DFT results

Compound  Symmetry  Method  Result
InGaPAs  Pmm2  DFT (PBE)  volume 25 Å³ per atom
trigonal B3PAsSb  #156  GLLB-SC  electron effective mass 0.31 electron masses